Simulation summary

Compound & Symmetry & Case & Functional & Remark & Result \\
\hline
SmN & Fm-3m & electrons & HSE & - & Seebeck coefficient at 900 K and a carrier concentration of 1e+18 cm⁻³ -253 μV K⁻¹; Seebeck coefficient at 900 K and a carrier concentration of 1e+19 cm⁻³ -349 μV K⁻¹; Seebeck coefficient at 900 K and a carrier concentration of 1e+20 cm⁻³ -180 μV K⁻¹ \\
orthorhombic LuScO$_{3}$ (lutetium scandate) & No. 62 & electrons in the conduction band & r²SCAN with spin–orbit coupling & - & Seebeck coefficient at 900 K and a carrier concentration of 1e+18 cm⁻³ -871 μV K⁻¹; Seebeck coefficient at 900 K and a carrier concentration of 1e+19 cm⁻³ -673 μV K⁻¹; Seebeck coefficient at 900 K and a carrier concentration of 1e+20 cm⁻³ -475 μV K⁻¹; Seebeck coefficient at 900 K and a carrier concentration of 1e+21 cm⁻³ -278 μV K⁻¹ \\
Li4WO5 & P-1 & electrons & HSE06 with spin–orbit coupling & - & Seebeck coefficient at 900 K and a carrier concentration of 1e+18 cm⁻³ -815 μV K⁻¹; Seebeck coefficient at 900 K and a carrier concentration of 1e+19 cm⁻³ -616 μV K⁻¹; Seebeck coefficient at 900 K and a carrier concentration of 1e+20 cm⁻³ -418 μV K⁻¹; Seebeck coefficient at 900 K and a carrier concentration of 1e+21 cm⁻³ -218 μV K⁻¹ \\
monoclinic V$_{2}$AgTlO$_{6}$ & No. 15 & positive charge carriers (holes) & r²SCAN with spin–orbit coupling & The holes are so heavy that they may hop rather than move in bands, which the calculation assumes & Seebeck coefficient at 900 K and a carrier concentration of 1e+18 cm⁻³ 856 μV K⁻¹; Seebeck coefficient at 900 K and a carrier concentration of 1e+19 cm⁻³ 658 μV K⁻¹; Seebeck coefficient at 900 K and a carrier concentration of 1e+20 cm⁻³ 460 μV K⁻¹; Seebeck coefficient at 900 K and a carrier concentration of 1e+21 cm⁻³ 260 μV K⁻¹ \\
rhombohedral strontium uranate & - & positive charge carriers (holes) & r²SCAN with spin–orbit coupling & - & Seebeck coefficient at 900 K and a carrier concentration of 1e+18 cm⁻³ 845 μV K⁻¹; Seebeck coefficient at 900 K and a carrier concentration of 1e+19 cm⁻³ 647 μV K⁻¹; Seebeck coefficient at 900 K and a carrier concentration of 1e+20 cm⁻³ 448 μV K⁻¹; Seebeck coefficient at 900 K and a carrier concentration of 1e+21 cm⁻³ 251 μV K⁻¹ \\
orthorhombic SnLa$_{2}$O$_{5}$ & No. 55 & positive charge carriers (holes) & r²SCAN with spin–orbit coupling & - & Seebeck coefficient at 900 K and a carrier concentration of 1e+18 cm⁻³ 786 μV K⁻¹; Seebeck coefficient at 900 K and a carrier concentration of 1e+19 cm⁻³ 588 μV K⁻¹; Seebeck coefficient at 900 K and a carrier concentration of 1e+20 cm⁻³ 390 μV K⁻¹; Seebeck coefficient at 900 K and a carrier concentration of 1e+21 cm⁻³ 197 μV K⁻¹ \\
trigonal In$_{2}$Se$_{3}$ (indium(III) selenide) & No. 164 & electrons in the conduction band & HSE06 with spin–orbit coupling & - & Seebeck coefficient at 900 K and a carrier concentration of 1e+18 cm⁻³ -201 μV K⁻¹; Seebeck coefficient at 900 K and a carrier concentration of 1e+19 cm⁻³ -291 μV K⁻¹; Seebeck coefficient at 900 K and a carrier concentration of 1e+20 cm⁻³ -181 μV K⁻¹ \\
monoclinic ordered CuAlSe$_{1.5}$S$_{0.5}$ & No. 5 & electrons in the conduction band & HSE06 with spin–orbit coupling & - & Seebeck coefficient at 900 K and a carrier concentration of 1e+18 cm⁻³ -438 μV K⁻¹; Seebeck coefficient at 900 K and a carrier concentration of 1e+19 cm⁻³ -249 μV K⁻¹; Seebeck coefficient at 900 K and a carrier concentration of 1e+20 cm⁻³ -124 μV K⁻¹ \\
monoclinic BiTeSe & No. 12 & electrons in the conduction band & r²SCAN with spin–orbit coupling & The undoped crystal's own electrons and holes change the coefficient by 10 μV/K or more up to 10¹⁸ per cm³ at 300 K, up to 10¹⁹ at 600 K and up to 10²⁰ at 900 K, and the second set's often at heavier doping and lower temperature too. Those values hang on the gap, and on giving electrons and holes the same relaxation time. r2SCAN usually makes a gap too narrow. HSE06 gives these bands a gap of 0.33 eV & Seebeck coefficient at 900 K and a carrier concentration of 1e+18 cm⁻³ -9 μV K⁻¹; Seebeck coefficient at 900 K and a carrier concentration of 1e+19 cm⁻³ -53 μV K⁻¹; Seebeck coefficient at 900 K and a carrier concentration of 1e+20 cm⁻³ -230 μV K⁻¹; Seebeck coefficient at 900 K and a carrier concentration of 1e+21 cm⁻³ -122 μV K⁻¹ \\
alpha-zinc orthovanadate & - & electrons in the conduction band & HSE06 with spin–orbit coupling & - & Seebeck coefficient at 900 K and a carrier concentration of 1e+18 cm⁻³ -837 μV K⁻¹; Seebeck coefficient at 900 K and a carrier concentration of 1e+19 cm⁻³ -638 μV K⁻¹; Seebeck coefficient at 900 K and a carrier concentration of 1e+20 cm⁻³ -440 μV K⁻¹; Seebeck coefficient at 900 K and a carrier concentration of 1e+21 cm⁻³ -243 μV K⁻¹ \\
orthorhombic BiSr$_{3}$As & No. 59 & positive charge carriers (holes) & HSE06 with spin–orbit coupling & - & Seebeck coefficient at 900 K and a carrier concentration of 1e+18 cm⁻³ 432 μV K⁻¹; Seebeck coefficient at 900 K and a carrier concentration of 1e+19 cm⁻³ 427 μV K⁻¹; Seebeck coefficient at 900 K and a carrier concentration of 1e+20 cm⁻³ 240 μV K⁻¹; Seebeck coefficient at 900 K and a carrier concentration of 1e+21 cm⁻³ 110 μV K⁻¹ \\
trigonal GaGeAsS & No. 156 & electrons in the conduction band & r²SCAN with spin–orbit coupling & The undoped crystal's own electrons and holes change the coefficient by 10 μV/K or more up to 10¹⁸ per cm³ at 900 K, and the second set's often at heavier doping and lower temperature too. Those values hang on the gap, and on giving electrons and holes the same relaxation time. r2SCAN usually makes a gap too narrow. HSE06 gives these bands a gap of 1.50 eV & Seebeck coefficient at 900 K and a carrier concentration of 1e+18 cm⁻³ -681 μV K⁻¹; Seebeck coefficient at 900 K and a carrier concentration of 1e+19 cm⁻³ -494 μV K⁻¹; Seebeck coefficient at 900 K and a carrier concentration of 1e+20 cm⁻³ -300 μV K⁻¹; Seebeck coefficient at 900 K and a carrier concentration of 1e+21 cm⁻³ -131 μV K⁻¹ \\
trigonal ordered Cd$_{0.5}$Zn$_{0.5}$Se$_{0.5}$S$_{0.5}$ & No. 156 & electrons in the conduction band & r²SCAN with spin–orbit coupling & - & Seebeck coefficient at 900 K and a carrier concentration of 1e+18 cm⁻³ -394 μV K⁻¹; Seebeck coefficient at 900 K and a carrier concentration of 1e+19 cm⁻³ -206 μV K⁻¹; Seebeck coefficient at 900 K and a carrier concentration of 1e+20 cm⁻³ -72 μV K⁻¹ \\
rhombohedral AlZnPSe & No. 160 & positive charge carriers (holes) & HSE06 with spin–orbit coupling & - & Seebeck coefficient at 900 K and a carrier concentration of 1e+18 cm⁻³ 703 μV K⁻¹; Seebeck coefficient at 900 K and a carrier concentration of 1e+19 cm⁻³ 506 μV K⁻¹; Seebeck coefficient at 900 K and a carrier concentration of 1e+20 cm⁻³ 313 μV K⁻¹; Seebeck coefficient at 900 K and a carrier concentration of 1e+21 cm⁻³ 147 μV K⁻¹ \\
monoclinic Hg$_{2}$As$_{3}$Br & No. 15 & electrons in the conduction band & r²SCAN with spin–orbit coupling & - & Seebeck coefficient at 900 K and a carrier concentration of 1e+18 cm⁻³ -621 μV K⁻¹; Seebeck coefficient at 900 K and a carrier concentration of 1e+19 cm⁻³ -432 μV K⁻¹; Seebeck coefficient at 900 K and a carrier concentration of 1e+20 cm⁻³ -241 μV K⁻¹; Seebeck coefficient at 900 K and a carrier concentration of 1e+21 cm⁻³ -84 μV K⁻¹ \\
orthorhombic Ti$_{2}$PbO$_{5}$ & No. 59 & positive charge carriers (holes) & r²SCAN with spin–orbit coupling & - & Seebeck coefficient at 900 K and a carrier concentration of 1e+18 cm⁻³ 766 μV K⁻¹; Seebeck coefficient at 900 K and a carrier concentration of 1e+19 cm⁻³ 567 μV K⁻¹; Seebeck coefficient at 900 K and a carrier concentration of 1e+20 cm⁻³ 370 μV K⁻¹; Seebeck coefficient at 900 K and a carrier concentration of 1e+21 cm⁻³ 180 μV K⁻¹ \\
Ca5ZnO6 & C2/m & electrons & HSE06 with spin–orbit coupling & - & Seebeck coefficient at 900 K and a carrier concentration of 1e+18 cm⁻³ -524 μV K⁻¹; Seebeck coefficient at 900 K and a carrier concentration of 1e+19 cm⁻³ -328 μV K⁻¹; Seebeck coefficient at 900 K and a carrier concentration of 1e+20 cm⁻³ -150 μV K⁻¹ \\
hexagonal BeNaAs & No. 194 & electrons in the conduction band & r²SCAN with spin–orbit coupling & - & Seebeck coefficient at 900 K and a carrier concentration of 1e+18 cm⁻³ -755 μV K⁻¹; Seebeck coefficient at 900 K and a carrier concentration of 1e+19 cm⁻³ -557 μV K⁻¹; Seebeck coefficient at 900 K and a carrier concentration of 1e+20 cm⁻³ -360 μV K⁻¹; Seebeck coefficient at 900 K and a carrier concentration of 1e+21 cm⁻³ -174 μV K⁻¹ \\
trigonal WAlLaO$_{6}$ & No. 149 & positive charge carriers (holes) & HSE06 with spin–orbit coupling & - & Seebeck coefficient at 900 K and a carrier concentration of 1e+18 cm⁻³ 868 μV K⁻¹; Seebeck coefficient at 900 K and a carrier concentration of 1e+19 cm⁻³ 669 μV K⁻¹; Seebeck coefficient at 900 K and a carrier concentration of 1e+20 cm⁻³ 471 μV K⁻¹; Seebeck coefficient at 900 K and a carrier concentration of 1e+21 cm⁻³ 277 μV K⁻¹ \\
Ag2ZnSnTe4 & I-4 & holes & r²SCAN with spin–orbit coupling & The undoped crystal's own electrons and holes change the coefficient by 10 μV/K or more up to 10¹⁹ per cm³ at 600 K and up to 10¹⁹ at 900 K, and the second set's often at heavier doping and lower temperature too. Those values, of which some even have their sign reversed, hang on the gap, and on giving electrons and holes the same relaxation time. r2SCAN usually makes a gap too narrow. HSE06 gives these bands a gap of 0.69 eV & Seebeck coefficient at 900 K and a carrier concentration of 1e+18 cm⁻³ -42 μV K⁻¹; Seebeck coefficient at 900 K and a carrier concentration of 1e+19 cm⁻³ 189 μV K⁻¹; Seebeck coefficient at 900 K and a carrier concentration of 1e+20 cm⁻³ 220 μV K⁻¹; Seebeck coefficient at 900 K and a carrier concentration of 1e+21 cm⁻³ 91 μV K⁻¹ \\
triclinic La$_{5}$SrF$_{17}$ & No. 1 & positive charge carriers (holes) & r²SCAN with spin–orbit coupling & - & Seebeck coefficient at 900 K and a carrier concentration of 1e+18 cm⁻³ 843 μV K⁻¹; Seebeck coefficient at 900 K and a carrier concentration of 1e+19 cm⁻³ 645 μV K⁻¹; Seebeck coefficient at 900 K and a carrier concentration of 1e+20 cm⁻³ 447 μV K⁻¹; Seebeck coefficient at 900 K and a carrier concentration of 1e+21 cm⁻³ 252 μV K⁻¹ \\
ScMo2O7F & P2/c & electrons & HSE06 with spin–orbit coupling & - & Seebeck coefficient at 900 K and a carrier concentration of 1e+18 cm⁻³ -704 μV K⁻¹; Seebeck coefficient at 900 K and a carrier concentration of 1e+19 cm⁻³ -505 μV K⁻¹; Seebeck coefficient at 900 K and a carrier concentration of 1e+20 cm⁻³ -308 μV K⁻¹; Seebeck coefficient at 900 K and a carrier concentration of 1e+21 cm⁻³ -122 μV K⁻¹ \\
tetragonal ordered Mg$_{0.5}$Cd$_{0.25}$Zn$_{0.25}$S & No. 121 & electrons in the conduction band & r²SCAN with spin–orbit coupling & - & Seebeck coefficient at 900 K and a carrier concentration of 1e+18 cm⁻³ -455 μV K⁻¹; Seebeck coefficient at 900 K and a carrier concentration of 1e+19 cm⁻³ -262 μV K⁻¹; Seebeck coefficient at 900 K and a carrier concentration of 1e+20 cm⁻³ -101 μV K⁻¹ \\
Y7ScO12 & C2/c & electrons & HSE06 with spin–orbit coupling & - & Seebeck coefficient at 900 K and a carrier concentration of 1e+18 cm⁻³ -571 μV K⁻¹; Seebeck coefficient at 900 K and a carrier concentration of 1e+19 cm⁻³ -374 μV K⁻¹; Seebeck coefficient at 900 K and a carrier concentration of 1e+20 cm⁻³ -188 μV K⁻¹; Seebeck coefficient at 900 K and a carrier concentration of 1e+21 cm⁻³ -46 μV K⁻¹ \\